r2SCAN gives B3As2Sb (space group P3m1) a bulk modulus of 125 GPa. PBEsol gives Ba3Cu2Cd2As4 (space group P-3m1) a bulk modulus of 56 GPa. HSE06 gives KLi2PS4 (space group I-42m) a bulk modulus of 30 GPa. MACE-MPA-0 (machine-learned potential) predicts that Zr2NiSn (space group P2_1/m) has a bulk modulus of 115 GPa. PET-OMat-S (machine-learned potential) gives Ta2WMo2C5 (space group P3m1) a bulk modulus of 321 GPa. PBEsol gives Cd2Mg2S3Se (space group Pmm2) a bulk modulus of 57 GPa. PBEsol predicts that CSi3 (space group P-6m2) has a bulk modulus of 105 GPa. PBEsol gives BaSrSi (space group F-43m) a bulk modulus of 26 GPa. MACE-MPA-0 (machine-learned potential) predicts that Mg2Cd2STe3 (space group Pmm2) has a bulk modulus of 37 GPa. PBEsol gives CsKSe (space group P4_2/mmc) a bulk modulus of 15 GPa. MACE-MPA-0 (machine-learned potential) gives ScZrIn (space group I4mm) (remark: doubtful: it relaxed to a cell whose proportions differ from the given one's by over 8%) a bulk modulus of 78 GPa. PBEsol gives HfTi2Ag3 (space group P4/mmm) a bulk modulus of 127 GPa. rVV10 gives InSnSe3 (space group P-31m) a bulk modulus of 30 GPa. r2SCAN gives InAlS2 (space group I4/mcm) a bulk modulus of 41 GPa. LDA gives ScVB4 (space group P6/mmm) a bulk modulus of 257 GPa. PBEsol predicts that Au2Cu (space group I4/mmm) has a bulk modulus of 171 GPa.